AgP$_{2}$O$_{6}$ (P2$_{1}$/c, No. 14) was studied in DFT (r2SCAN), where its V/N equals 14.1 Å³/atom.

Al$_{3}$V(OH)$_{12}$ (P1, No. 1) was studied in hybrid DFT (HSE06), where its computed band gap E$_{g}$ equals 3.48 eV.

Within DFT (r2SCAN), Ca2ThSi6 (P-3m1) is found to have a magnetization M of 0.00 μB per atom.

Within r2SCAN+U, Rb$_{7}$Mn$_{2}$F$_{11}$ (I4/mmm, No. 139) is found to have a V/N of 19.4 Å³/atom.

Within r2SCAN+rVV10, lead selenide (R3c, No. 161) is found to have a formation energy of -0.55 eV/atom. As measured, PbSe (Fm-3m) has a formation enthalpy of -24.6 kcal/mol, or -0.533 eV/atom (298 K).

Within r2SCAN+D4, SbSF (Cmc2$_{1}$, No. 36) is found to have a V/N of 20.8 Å³/atom.

Within r2SCAN+U+rVV10, MnNbI6 (P-31m) is found to have a computed minimum vertical gap between the valence and conduction bands of 0.21 eV.

La$_{3}$CN (C2/m, No. 12) was studied in hybrid DFT (HSE06), where its maximum on-site magnetic moment equals 0.09 Bohr magnetons and its μ_0M_s equals 0.15 T.

NiVN (P4/nmm) was studied in DFT (r2SCAN), where its maximum on-site magnetic moment equals 0.41 Bohr magnetons, its μ_0M_s equals 0.00 T, its spin polarization ratio at the Fermi energy (absolute value) equals 0.0 % and its min(E$_{non}$-FM) − E$_{FM}$ equals -2 meV per magnetic atom.

Sr2MgWO6 (C2/m) was studied in DFT (r2SCAN), where its density ρ equals 6.43 g/cm³, its formation energy with respect to competing phases equals -55 meV atom⁻¹ and its E$_{coh}$ per atom equals 6.05 eV/atom.

CsRuF3 (Pm-3m) was studied in hybrid DFT (HSE06), where its computed band gap E$_{g}$ equals 2.21 eV.

Within DFT (r2SCAN), ThUAu4 (P6/mmm) is found to have a V/N of 22.2 Å³/atom.